Hf3MnPd12 in P4/mmm, +4.5% shear strain between [001] and [110] | PBEsol+DMFT | largest local d moment surviving at long times in the paramagnet: 4.164 μB | instantaneous d-shell moment (maximum over sites): 4.233 μB
TiLiAu intermetallic in I4mm | PBEsol+DMFT (remark: not the ground state) | largest local d moment surviving at long times in the paramagnet: 0.643 μB | instantaneous d-shell moment (maximum over sites): 1.803 μB | mass enhancement m*/m: 1.681